HSE06 run on NbPtPd4 (Cmmm), (100) surface, 5.9 Å film finished: work function = 4.61 eV
r2SCAN run on TiGe, (001) film, about 9 Å thick, with Hf for the outermost Ti finished: work function = 3.73 eV